Calculations on trigonal PbCuF<sub>6</sub> [P-3] with r²SCAN yield a density ρ of 5.707 g/cm³, an average nearest-neighbour interatomic distance of 1.996 Å, a lattice parameter a of 5.110 Å and a c of 14.85 Å.